CoIn₅ (#140), Cu atom occupying a Co lattice site, 1 in 4 | r2SCAN | a: 6.971 angstrom | unit-cell parameter c: 10.89 angstrom | average nearest-neighbor distance at the 10-coordinate dopant site: 2.905 angstrom | relative change in mean atomic volume: 0.860 %